Simulation summary

7-cation-layer α-Al2O3(0001) slab (corundum, R-3c) in vacuum, p(2×2), bare surfaces, 1 La_Al per 78 Å² cell in the top cation layer, hkl on a = 4.8, b = 4.8, c = 13.0 Å by r²SCAN on r²SCAN+rVV10 geometries (remark: the same calculation in r2SCAN+rVV10 missed its lab check) -> segregation energy from the film's middle (negative if favorable) -4.903 eV per La